ScMoAl (Pnma)
functional: DFT-r2SCAN
volume: 18 Å³/atom

Cu2Hg5Ti4Te6S2 (P-3m1), (0001) surface
functional: DFT-r2SCAN
surface energy: 0.0 J/m2

ScGeSe (P4/nmm)
functional: DFT-r2SCAN
density: 5.54 g/cm³
energy above competing phases: 140 meV/atom
cohesive energy: 4.65 eV/atom
states at Fermi level: 0.36 per eV per atom

Gd2Pd2O7 (Fd-3m), neutral oxygen vacancy (V_O), O-rich conditions
functional: DFT-HSE06
formation energy: 1.9 eV

Sr2BeSiF2 (P63/mmc)
functional: r2SCAN+rVV10
volume: 19 Å³/atom

Sc3S4(0001) surface (R-3m)
functional: r2SCAN+rVV10
work function: 5.5 eV

TcPd (P-6m2)
functional: DFT-r2SCAN
net magnetic moment: 0.0 μB/atom

Na2Sr2HgPo2Te (R-3m)
functional: r2SCAN+rVV10
volume: 33 Å³/atom

YMgReN4 (P4122)
functional: HSEsol
formation energy: -0.8 eV/atom

Ru3IrZnGa3 (R-3m)
functional: DFT-r2SCAN
net magnetic moment: 0.2 μB/atom

CuHgZn2InS5 (P1), neutral copper vacancy (V_Cu)
functional: DFT-r2SCAN
change of the net moment by a vacancy: 0.00 μB

Mg2TeS (P-4m2)
functional: DFT-HSE06
formation energy: -1.3 eV/atom

Zn2BeTe3 (Imm2)
functional: G0W0 from r2SCAN (with r2SCAN's spin-orbit coupling added)
calculated least direct gap by G0W0 with spin-orbit coupling: 2.94 eV
calculated excess of the least direct gap over the band gap by G0W0 with spin-orbit coupling: 0.08 eV

Ba5PtSe4 (I4/m)
functional: r2SCAN+rVV10
net magnetic moment: 0.0 μB/atom

Sc3AlO6 (R-3)
functional: r2SCAN+rVV10
bulk modulus: 197 GPa

Mg4AlSbTe4 (I-4)
functional: derived from HSE06, and from the study of doping limits (r2SCAN+rVV10, against HSE06's band edges)
span between the two doping limits: 0.23 eV